Simulation summary

When the (1 1 0) face of thortveitite (Sc₂Si₂O₇) [C2/m, No. 12] (thickness t = 5.1 Å) is calculated with PET-OMat-S+D3(BJ) (machine-learned potential), the surface energy σ is 1.17 J m-2. When the (100) surface of HfCoNiSi2 [I-4m2] (7.5 Å film) is calculated with DFT-PBE, the mean distance to the closest neighbouring atom is 2.321 Å, the extent of the slab's atomic coordinates along the surface normal is 6.012 Å and the minimum interatomic distance is 2.203 Å. We ran PET-OMat-S (machine-learned potential) on chromium incorporated on the manganese sublattice (CrMn) in MnNiGa [P6₃/mmc, No. 194] (1/12 substitution) and found that its substitution energy is 0.54 eV. When the (11-20) surface of InAlPAs [R3m] (6.1 Å film) is calculated with HSE06@PBE, the conduction band minimum below the vacuum level is 4.61 eV.